PBE run on HfSSe (space group Cm) (remark: doubtful) finished: average electron effective mass = 0.49 m_0
PBE run on ScAl2In3N6 (space group Cm) finished: average electron effective mass = 0.18 m_0
r²SCAN run on lutetium orthoniobate (space group P2/c) finished: average electron effective mass = 2.28 m_0
PBEsol+D3 run on In2Ga2Se3S, free-standing 2D crystal finished: average electron effective mass = 0.19 m_0
PBE run on Sc3AlIn2N6 (space group C2/m) (remark: doubtful) finished: average electron effective mass = 0.29 m_0
rVV10 run on Sn2Pb5GeTe2Se6 (space group Cm) (remark: doubtful) finished: average electron effective mass = 0.18 m_0
PBE+U run on HfZr2TiO8 (space group Amm2) (remark: doubtful) finished: average electron effective mass = 1.58 m_0
PBE run on InAlGaN3 (space group Cm) finished: average electron effective mass = 0.16 m_0